First-principles data

When a vanadium atom occupying a Ti lattice site in anatase (titanium dioxide) is calculated with DD-RSH-CAM (remark: this method missed its lab check), the highest stable charge is 1 e and the lowest stable charge is -1 e.
We ran r2SCAN on oxygen vacancy near the Al₂O₃/Si(001) interface (0.2 Å into the amorphous Al2O3 from interface 1, the upper (001) face of Si against Al2O3, at a site bonded to 1 Al + 2 Si, Fermi level at the VBM of Si, against O2 molecules) (remark: one site in one model; not checked against measurements) and found that its formation energy (charge 0) is 4.67 eV.
We ran r2SCAN+rVV10 on the reaction O-H* + GaEt3 → O-GaEt2* + C2H6 (first ligand exchange) on hydroxyl-terminated α-Al₂O₃(0001), 15.3 bridging OH per nm² (surface cell area 1.37 nm²) (remark: not checked against measurements) and found that its adsorption energy before reaction (negative if bound) is -1.28 eV, its reaction energy (from the separated reactants to the separated products) is -1.61 eV, its reaction energy (from the separated reactants to the separated products, at the best site found) is -1.68 eV, its reaction energy (from the separated reactants to the adsorbed products, before desorption) is -1.94 eV and its desorption energy of the gaseous product is 0.33 eV.
We ran HSE06 on a Ge atom occupying a N lattice site in wurtzite aluminum nitride (net magnetization 2 μB (q = +3), 3 μB (q = +2)) (remark: one charge is never the lowest (negative U); a lower electronic state was found; such values missed their lab check) and found that its relaxation energy (charge +3, from the geometry of charge +2) is 0.98 eV and its relaxation energy (charge +2, from the geometry of charge +3) is 2.62 eV.
We ran PBEsol on HSE06 geometries on Ga on In's site in bixbyite In2O3 [Ia-3] (charge +1, spin 1/2, on the In site with 6 O at a mean 2.18 Å, about C1 symmetry, nucleus: O with 4 In at 2.12 to 2.32 Å, 2.69 Å from the atom with the most spin) and found that its isotropic ¹⁷O hyperfine coupling a is -8.06 MHz, its axial ¹⁷O hyperfine coupling b (A∥ = a + 2b) is -25.4 MHz, its quadrupole coupling eQVzz/h of ¹⁷O is -2.22 MHz and its net spin on the atom (in its Voronoi cell) is 0.161 electrons.
When the reaction Ti(NH)I2* → Ti(NH)I* + I* on N/Ti-terminated TiN(100) is calculated with optB88-vdW//rev-vdW-DF2 (remark: the same calculation in rev-vdW-DF2 missed its lab check; no saddle was found on the path), the energy of the proposed path's top above the adsorbed reactant is 0.83 eV.
We ran LAK on r2SCAN geometries on an O atom (bonded to 1 In and 2 Ga at 1.83 to 2.37 Å) in non-crystalline In–Ga–Zn oxide with [In]:[Ga]:[Zn] = 2:1:2 (defect-free quenched configuration #3) (remark: such values missed their lab check; a learned potential made the glass) and found that its quadrupole coupling C_Q of ¹⁷O is 5.20 MHz.
We ran LAK on r2SCAN geometries on an O atom (bonded to 3 In and 1 Ga; 3.65 Å from the defect) at an O vacancy holding two H (charge +2; as one H on metal and a hydroxyl; the missing O was bonded to 3 In; nearest metals In at 2.1 Å, In at 2.5 Å, Zn at 2.8 Å, In at 2.9 Å and Zn at 3.4 Å) in non-crystalline In–Ga–Zn oxide with [In]:[Ga]:[Zn] = 4:2:3 (remark: such values missed their lab check; a learned potential made the glass) and found that its quadrupole coupling C_Q of ¹⁷O is 1.25 MHz.
When an ordered monolayer of the thiol C6H5F9S (R-SH → RS* + ½ H2, R = 1H,1H,2H,2H-perfluorohexyl) on Mo(110) (clean surface) (packing density 3.58 molecules/nm², 1 per supercell) is calculated with rev-vdW-DF2 (remark: this kind of calculation missed its lab check), the monolayer thickness (from the uncoated surface's top atom to the molecules', not counting H) is 10.0 Å.
When the Σ11 (113) symmetric tilt grain boundary about the [11̄0] axis in fluorite CoSi₂, with Mg substituting for Si (2.13 at/nm² of solute) is calculated with r2SCAN + Landauer transport (remark: this method missed its lab check on pure metals' clean boundaries; may not be converged), the specific resistance added to the clean boundary's is -0.53 fΩ m², the specific resistance is 1.45 fΩ m², the mean electron reflection probability is 53.8 % and the Landauer conductance per area is 0.3703 ×10¹⁵ S/m².
We ran r2SCAN on a Zn atom (bonded to 5 O; to 4 O without the defect; 3.74 Å from the defect) at an O vacancy (charge +2; the missing O was bonded to 3 In and 1 Zn; nearest metals In at 2.2 Å, In at 2.4 Å, Zn at 2.5 Å, In at 2.5 Å and Zn at 3.1 Å) in amorphous-phase InGaZnO₄ (remark: not checked against measurements; a learned potential made the glass; without the cell's charged background, about 0.2 eV higher per unit of positive charge; with the core hole its sign may differ) and found that its initial-state Zn 1s binding-energy shift (relative to its element's mean in the defect-free film) is -0.61 eV and its initial-state Zn 1s binding-energy shift (relative to the same atom without the defect) is -0.10 eV.
We ran PBE0-D3(BJ)//ωB97X-D3(BJ) on PF₂⁺ formation from gas-phase PF₂Br (e⁻ + PF₂Br → PF₂⁺ + Br + 2e⁻) (remark: not checked against measurements) and found that its thermochemical threshold energy at 0 K is 12.00 eV.
We ran r2SCAN on an added Ge atom in a-Al₂O₃ (charge state q = +1, electron chemical potential at midgap, average over the cells' most stable sites) (remark: not checked against measurements; a learned potential made the glass) and found that its solution energy (against bulk Ge) is 2.48 eV and its solution energy (against a free Ge atom) is -1.40 eV.
When 4H-silicon carbide [P6₃mc, hexagonal] (4H polytype, directionally averaged) is calculated with r2SCAN + Boltzmann transport (3- and 4-phonon and isotope scattering) (remark: not checked against measurements), the lattice thermal conductivity at 200 K is 933 W/(m K), the lattice thermal conductivity at 300 K is 429 W/(m K), the lattice thermal conductivity at 400 K is 270 W/(m K) and the lattice thermal conductivity at 600 K is 155 W/(m K). When SiC (P63mc) is measured, the thermal conductivity is 4.9 W/(cm K) (4H, very high purity, lightly n-type).
We ran optB88-vdW//rev-vdW-DF2 on cyclo[C(C(C)(CH3))CHCHC(CO)CHCH] adsorbed on Ru(10-11) (remark: the same calculation in rev-vdW-DF2 missed its lab check) and found that its formation energy (against CH4(g), H2O(g) and H2(g)) is 7.72 eV.
When Si₂H₆* → SiH₃SiH₂* + H* on the Si-terminated tetragonal MoSi₂(112) surface is calculated with rev-vdW-DF2, the Si-H distance in the transition state (breaking bond) is 1.65 Å, the magnitude of the transition state's imaginary frequency (rigid slab) is 253 cm-1, the net Bader charge on the adsorbate in the transition state is -0.12 e and the zero-point correction to the forward barrier is -0.08 eV.